{"compound": "amorphous In-Ga-Zn-O (In:Ga:Zn = 2:2:1)", "system": "Ga atom (bonded to 4 O at 1.79 to 1.87 Å), defect-free quenched configuration #4", "method": "DFT (r2SCAN)", "remark": "such values missed their lab check; a learned potential made the glass; the sign means little, as η is near 1", "nuclear quadrupole coupling constant C_Q of ⁷¹Ga [MHz]": 16.9, "asymmetry parameter of the nuclear quadrupole interaction": 0.98}